Crystal & Space group & System & Theory & Remark & Result \\
\hline
N2O adsorbed on Ru(0001) precovered with 1.3 PhEt per nm² & - & 1.59 nm² cell, PhEt: ethylbenzene & optB88-vdW//rev-vdW-DF2 & the same calculation in rev-vdW-DF2 missed its lab check on clean surfaces & surface binding energy of the adsorbate, Eb (negative if bound) -1.45 eV \\
Mn-doped polar orthorhombic Hf0.5Zr0.5O2 (Pca2₁) with Mn on 6.25% of cation sites and charge-compensating vacancies on 3.12% of O sites & - & cell and ions relaxed to zero stress, single Hf15Zr15Mn2O62 SQS cell & DFT (LDA) & - & average low-frequency dielectric constant at constant strain 22.9; low-frequency dielectric constant along [100], the long axis, at constant strain 19.9; low-frequency dielectric constant along [010], clamped cell 23.8; static k value along the polar c axis at fixed strain 24.9 \\
the aqueous cleavage of the Si-C bond of Si(CH2SiH3)2F-CH2SiH3 (a cluster model of SiC or SiCO) by acid hydrolysis with H3O⁺ & - & 3 further explicit waters, etchant at 1 mol/L, direct path with no adduct & ωB97M-V/C-PCM//B3LYP-D4 & this method missed its lab check; probably too high, as the hydronium must stay beside the bond & overall free-energy barrier ΔG‡ (25 °C, largest climb from the reactants or any earlier minimum) 175.1 kJ mol⁻¹; log10 of the pseudo-first-order Eyring rate constant per bond in s⁻¹ at 25 °C and 1 mol/L etchant -17.9 \\
Ti at the coincidence interface of Cu(111) with Ta-terminated trigonal Ta2N(0001) & - & one solute atom per 0.72 nm², matched at 13:9 surface cells, rotated by 13.9°, Ta2N strained by -1.2% and -1.2% & DFT (r2SCAN) & this method missed its lab check; an idealized interface, with no sites tried inside the Ta2N; the conductor would break within itself first & change in Griffith work of interfacial separation per solute atom (Rice-Wang, negative if embrittling), solute on the Ta2N fracture surface 0.22 eV; change in interfacial work of separation ΔW_sep per area, solute on the Ta2N side after fracture 0.05 J/m² \\
the reaction AlH2* + CuCl* → AlH2Cl* + Cu* on Al-terminated θ-CuAl2(001) & - & - & harmonic transition-state theory on rev-vdW-DF2 & this method missed its lab check on barriers; the surface itself rearranges; the saddle is only one stage's, and another may be higher; DFT didn't follow the whole path & log10 of the reverse rate constant in s⁻¹ at 300 °C, per site at unit coverages 9.9 \\
HF-mediated Si–O bond hydrolysis in Si(OH)3–OSiH3 (SiO2 cluster model) in water & - & associative pathway, 3 additional explicit waters, etchant concentration 1 mol/L & ωB97M-V/SMD//B3LYP-D4 & this method missed its lab check & contribution of the gas-phase electronic energy to Δ‡G at T = 25 °C -16.3 kJ mol⁻¹; continuum solvation contribution to ΔG‡ at 25 °C 20.0 kJ mol⁻¹; vibrational zero-point term in the activation Gibbs energy at T = 25 °C 19.3 kJ mol⁻¹; thermal enthalpy term in the activation free energy at 25 °C -8.0 kJ mol⁻¹; entropic contribution (−TΔS‡) to the Gibbs free energy of activation at 25 °C 71.9 kJ mol⁻¹ \\
β-silicon nitride & No. 176 & Fe at the Si position (Fe_Si), charge -2, spin 2, about Cs symmetry, nucleus: N with 2 Si at 1.65 Å and 1 Fe at 1.95 Å, 1.95 Å from the atom with the most spin & hybrid DFT (HSE06) & - & ¹⁴N isotropic hyperfine coupling constant 2.76 MHz; nitrogen-14 anisotropic hyperfine parameter (A∥ − a)/2 0.60 MHz; ¹⁴N nuclear quadrupole coupling constant 1.33 MHz; nuclear quadrupole coupling asymmetry η 0.61; net unpaired spin inside the atomic Voronoi polyhedron 0.073 electrons; s contribution to the site's PAW-sphere spin magnetisation 0.004 electrons \\
α-quartz SiO2 & P3221 & interstitial Ir, net spin 2 μB at charge +1 and 1 μB at charge 0, in a metastable form at charge +1 & DD-r²SCAN & such values missed their lab check & E_rel (q = +1, from the q = 0 geometry) 2.14 eV; Huang–Rhys factor S for relaxation in charge state +1 from the geometry of charge state 0 89; accepting-mode phonon energy ħΩ for charge state +1, along the +1/0 configuration coordinate 21 meV; E_rel (q = 0, from the q = +1 geometry) 1.93 eV; Huang–Rhys factor S for relaxation in charge state 0 from the geometry of charge state +1 74; accepting-mode phonon energy ħΩ for charge state 0, along the +1/0 configuration coordinate 22 meV \\
amorphous InGaZnO4 (cooled at 3 K/ps) & - & O atom (bonded to 1 Ga and 3 Zn; 3.79 Å from the defect) at an O vacancy holding one H (charge -1; as H on metal; the missing O was bonded to 2 In and 1 Zn; nearest metals In at 1.8 Å, In at 1.8 Å, Zn at 2.0 Å, Ga at 3.0 Å and Ga at 3.4 Å) & LAK on r²SCAN geometries & such values missed their lab check; a learned potential made the glass; metals trap two of the electrons, and in HSE06 such forms are almost never as stable as charge +1 & ¹⁷O C_Q -3.68 MHz \\
CH2CH adsorbed on the Mo/N-terminated (001) surface of β-Mo2N & - & - & rev-vdW-DF2 & - & q_ads (Bader) -0.91 e; Δφ on adsorption at 1.08 nm² per adsorbate -0.06 eV; highest unscaled harmonic adsorbate frequency ω_max 2848 cm⁻¹ \\
bare (110) face of tungsten & - & MoOCl4 adsorbed on a full inhibitor layer of 3-hexyne (bound by hexyne → C6H9* + ½ H2; 3.4 per nm²), less one molecule per cell,, lateral cell area 1.48 nm², under 10 Pa of gas & transition-state theory on rev-vdW-DF2//r²SCAN+rVV10 & not checked against measurements; with estimated vibrations & log10 of the equilibrium site occupancy (fraction of sites) by the intact molecule at 400 °C, neglecting reactions 0.0 \\
substitutional copper defect (Cu_In) near the interface of bixbyite In2O3(001) capped with amorphous Al2O3 & - & in the bixbyite In2O3 region, d = 3.7 Å from interface 1 & TASK & one site in one model; the same calculation in HSE06 missed its lab check & (0/-1) charge-transition level measured from the valence-band top of bixbyite In2O3 1.40 eV \\
YCI & No. 12 & geometry optimized at the r²SCAN level, axis convention b < a < c & DFT (PBEsol) & without dispersion, so weakly bound layers or chains may lie too far apart & Fermi velocity averaged over the Fermi surface 5.58 ×10⁵ m/s \\
4H-SiC & P63mc & Ru migration by the interstitial mechanism, path: the lowest for long-range travel within one plane, charge 0 & hybrid DFT (HSE06) & a rival form or path lies close; not checked against measurements & minimum eigenvalue of ΔPij = Pij(saddle) − ⟨Pij(ground state)⟩, averaged over orientations, P being the elastic dipole tensor (positive for expansion) -9.7 eV; intermediate principal value of the saddle-point elastic dipole tensor relative to the orientation-averaged ground state (positive = expansive) 1.9 eV; ΔP_max, largest principal elastic dipole of the transition state after subtracting the orientation-averaged ground-state dipole (positive for dilatation of the crystal) 26.3 eV \\
Si(001)-(2×1) with all other surface sites capped by H & - & reaction SiH2CH3* + H* → SiH2* + CH4(g) (elimination from an adsorbed fragment; the group's CH3 leaves with the other site's H) at the two atoms of one dimer (Ge-SiH2CH3 and Ge-H), cell cross-section 2.36 nm² parallel to the surface & transition-state theory on rev-vdW-DF2//r²SCAN+rVV10 & not checked against measurements & common logarithm of the reaction rate constant over the barrier (s⁻¹) at T = 400 °C -4.5; common logarithm of the reaction rate constant over the barrier (s⁻¹) at T = 600 °C -0.5; common logarithm of the reaction rate constant over the barrier (s⁻¹) at T = 800 °C 2.0; common logarithm of the reaction rate constant over the barrier (s⁻¹) at T = 1000 °C 3.7 \\
Al:ZrO2 in the antipolar Pbca phase, 6.25 cation% Al, with compensating V_O on 1.56% of O sites & - & film constrained in plane to the (001) net of the polar phase, biaxially strained by -1%, own lowest-energy orientation, alloy modeled by one Zr30Al2O63 SQS & r²SCAN+rVV10 & not checked against measurements & pseudocubic lattice parameter, shortest axis 4.993 angstrom; bpc (apc ≤ bpc ≤ cpc) 5.095 angstrom; largest pseudocubic lattice parameter 5.204 angstrom \\
near-interface oxygen vacancy in a-Al2O3/a-InGa3Zn2O8 & - & 4.9 Å from interface 1 in a-InGa3Zn2O8, coordinated by 1 Ga, 1 In and 1 Zn & DFT (r2SCAN) & one site in one model; shallow levels aren't counted; a lower structure may be missing & charge state stable throughout the band gap of amorphous InGa3Zn2O8 2 e \\
trivalent silicon center bonded to one Si and two O atoms near the interface in SiO2-covered Si0.75Ge0.25(110) strained to match Si & - & 1.4 Å into the amorphous SiO2 from interface 1, total charge 0, reaction: Si-H + H2O → Si-OH + H2 & r²SCAN + transition-state theory with a kT/h prefactor & one path at one site in one model; not checked against measurements & order of magnitude, log10(k/s⁻¹), of the forward rate with zero-point vibrational energy correction at 125 °C -5.9; order of magnitude, log10(k/s⁻¹), of the forward rate with zero-point vibrational energy correction at 400 °C 2.0 \\
Al(CH3CH(CH2)CH3)2Cp adsorbed on Al-terminated Al3Ti(110) & - & - & rev-vdW-DF2 & - & max. Al-C bond length (adsorbate) 2.25 angstrom; longest intra-adsorbate C-C bond length 1.54 angstrom \\
SnNb3S6 & No. 193 & cell and coordinates from the r²SCAN meta-GGA & PBEsol + Boltzmann transport with a constant relaxation time & the same calculation in r2SCAN missed its lab check on Hall coefficients for a constant mean free path; so anisotropic that a polycrystal's value can lie far from the mean & ordinary low-field Hall coefficient RH for B ∥ a at 295 K (negative for electrons) 8.61 ×10⁻¹⁰ m³/C; low-field ordinary RH (295 K, H ∥ c) 14.0 ×10⁻¹⁰ m³/C; direction-averaged ordinary low-field Hall coefficient RH at 295 K (negative for electrons) 10.4 ×10⁻¹⁰ m³/C \\
an isolated pair of neutral Si and Zr atoms & - & lowest electronic state found, spin-unrestricted & scalar-relativistic r²SCAN & - & ⟨S²⟩ at 1.1 Å 2.02; ⟨S²⟩ at 1.2 Å 2.01; ⟨S²⟩ at 1.3 Å 2.01; ⟨S²⟩ at 1.4 Å 2.00; ⟨S²⟩ at 1.5 Å 2.01; ⟨S²⟩ at 1.6 Å 2.01 \\
P-doped 2H-MoSe2 (P63/mmc) with 2.08% of Se sites substituted (6.7×10²⁰ cm⁻³) & - & neutral dopants periodically arranged in the layered bulk, cell fixed to the undoped r2SCAN+rVV10 one, spin-orbit interaction omitted & LAK on r²SCAN+rVV10 geometries & not checked against measurements & energy of the conduction valley at 0.25 of the way from K to H relative to the band edge (undoped host) 0.172 eV; change on doping in the energy of the conduction valley at 0.25 of the way from K to H relative to the band edge -0.021 eV; depth of the valence valley at K below the valence band edge (undoped host) 0.315 eV; change on doping in the depth of the valence valley at K below the valence band edge 0.060 eV \\
polar orthorhombic (Pca21) ZrO2 with Y on 3.12% of the cation sites, Ga on 3.12% of the cation sites and compensating vacancies on 1.56% of the O sites & - & stress-free, one quasi-random Zr30YGaO63 cell & DFT (LDA) & not checked against measurements & cell length a 5.202 angstrom; lattice parameter b 5.024 angstrom; cell parameter c 5.044 angstrom \\
bare Mo(110) & - & pyrrole adsorbed, 1.12 nm² cell & r²SCAN+rVV10 & - & ΔE_ads for the molecularly adsorbed state (negative = stable) -2.50 eV \\